Within DFT (PBE), Ni2Cu [I4/mmm] is found to have a density of states within about 0.2 eV of the Fermi level of 1.351 states/eV per atom, a mean Fermi velocity of 2.333 10⁵ m/s, a spin polarisation near the Fermi level of -70.55 % and a largest spin moment on one atom of 0.512 μB.
Within r2SCAN meta-GGA, TaWCo [P3m1] is found to have a density of states within about 0.2 eV of the Fermi level of 0.959 states/eV per atom, a mean Fermi velocity of 2.921 10⁵ m/s, a spin polarisation near the Fermi level of -31.67 % and a largest spin moment on one atom of 1.559 μB.
Within r2SCAN meta-GGA, CrTi3ZrN5 [I4mm] is found to have a density of states within about 0.2 eV of the Fermi level of 0.352 states/eV per atom, a spin polarisation near the Fermi level of -7.10 % and a largest spin moment on one atom of 2.280 μB.
TiWGe2Si2 [C2] was studied in DFT (PBEsol), where its density of states within about 0.2 eV of the Fermi level equals 0.408 states/eV per atom.